Calculated properties

orthorhombic Ca2AgN [Cmcm], neutral Ag self-interstitial, 32 atoms per supercell, pure elements as reference; HSE06 (remark: doubtful: it includes the strain energy of another functional's geometry); formation energy E_f 0.58 eV